- MgCd3HgTe5 (0 1 0) (#8), 4.6 Å slab: r2SCAN meta-GGA VBM depth below vacuum 5.64 eV
- Ti6In2N, (111) film, film thickness ~10 Å, plane indexed on the ordered lattice, Fe replacing the outermost In atoms: DFT-LDA DOS near EF (about ±0.2 eV) 1.426 states/eV per atom, spin polarisation in the vicinity of the Fermi level 3.47 %, max. atomic spin moment ms 0.195 μB
- Sc6Cu2O (P21/c), neutral H interstitial, 36-atom cell, from the pure elements: DFT (PBEsol) formation energy E_f -0.73 eV
- Sc3Rh2Ag (#123), neutral Sc vacancy (13-fold site), 24-atom supercell, elemental reference states: HSE06 hybrid DFT (remark: doubtful: it includes the strain energy of another functional's geometry) formation energy E_f 2.70 eV
- Sc2NbZn (P4/mmm), neutral Sc-on-Nb antisite, 32-atom cell, from the pure elements: PET-OMat-S (machine-learned potential) formation energy E_f -0.16 eV
- Ta4Cr2C3 (#156), Hf on the Ta site (site 4 of 4), 1 in every 16 substituted: PET-OMat-S (machine-learned potential) energy of substitution 0.17 eV
- Hf2V2S4TeSe3, sheet: DFT (PBEsol) magnetic moment 0.18 μB/atom
- AcFBrI (R3m): rVV10 bulk modulus B0 28 GPa
- ScZnIn (10-10) (#189), 19.7 Å slab: DFT-LDA (remark: doubtful: it includes the strain energy of another functional's geometry) γ_surf 1.53 J m⁻²
- NaMgIrH6 (#216), Mn on the Ir site, 1 in every 4 substituted: LC-ωPBE (remark: doubtful: the run may have ended in a false, metastable or unconverged electronic or spin state) calculated largest spacing between adjacent energy levels near the Fermi level 2.685 eV, calculated energy gap between occupied and unoccupied states 0.000 eV
- Sc2InAlN4 (1 1 0) (#99), 8.9 Å slab: HSE06 hybrid DFT conduction band minimum below the vacuum level 2.33 eV
- RaCoN3 (0 1 0) (#12), 6.7 Å slab: PET-MAD-S 1.6 (machine-learned potential) γ_surf 0.56 J m⁻²
- Cd4ZnSe3S2 (#5): HSE06 hybrid DFT average volume per atom 26.3 Å3/atom
- YNiB4 (I4/mmm), neutral Y vacancy (site 2 of 2), 24-atom cell, from the pure elements: MACE-MPA-0 (machine-learned potential) formation energy E_f 5.13 eV
- Sn3Ge4 (#2): BEEF-vdW DOS near EF (about ±0.4 eV) 0.077 states/eV per atom
- In4S2Se3Te, neutral Se vacancy (site 2 of 3) in a sheet, simulation box of 20 atoms: HSE06 hybrid DFT calculated largest spacing between adjacent energy levels near the Fermi level 1.129 eV, calculated energy gap between occupied and unoccupied states 1.129 eV